DFT results

Task: estimate the HSE06 result for Sr on Hf's site next to a vacancy of O in monoclinic HfO2 (P21/c) (charge -1, spin 1/2, on the O site with 3 Hf at a mean 2.08 Å, about C1 symmetry, nucleus: Hf with 7 O at 2.03 to 2.25 Å, 3.52 Å from the atom with the most spin).
Answer: local spin population from Voronoi analysis 0.006 electrons and integrated d spin density inside the atomic PAW sphere 0.004 electrons

Task: estimate the HSE06 result for a Si interstitial (Si$_{\mathrm{i}}$) in 4H-silicon carbide (4H polytype, charge +1, spin 1/2, about C1 symmetry, nucleus: Si with 4 C at 1.82 to 2.03 Å and 1 Si at 2.35 Å, 3.43 Å from the atom with the most spin) (remark: this charge is never the stable one; probably depends on the cell's size; sensitive to the k-mesh).
Answer: local spin population from Voronoi analysis 0.067 electrons, s-orbital spin population in the atom's PAW sphere 0.005 electrons, atomic p spin population ρ$_p$ (PAW sphere) 0.018 electrons and integrated d spin density inside the atomic PAW sphere 0.007 electrons